Simulation summary

tetragonal ordered Mg0.2Cd0.8Te [I-4]; G0W0 with spin-orbit coupling; calculated Eg: 2.0 eV
ZnInPS [R3m]; B3LYP; calculated Eg: 1.8 eV
orthorhombic NbZrO4F [P222_1]; r2SCAN meta-GGA; calculated Eg: 3.6 eV
Ta2W5 [R-3m]; r2SCAN meta-GGA; calculated Eg: 0.0 eV
rhombohedral Sn4CaTe5 [R-3m]; HSE06 hybrid DFT; calculated Eg: 0.6 eV
orthorhombic Ta2CaO4 [Pbcm]; HSE06 hybrid DFT; calculated Eg: 2.1 eV
MgIn2GeN4 [Pc]; HSE06 hybrid DFT; calculated Eg: 2.1 eV
cristobalite-like GeSe2 [I-42d]; DD-RSH-CAM with spin-orbit coupling; calculated Eg: 2.7 eV [observed: GeSe2 (amorphous): optical gap 2.2 eV (optical absorption)]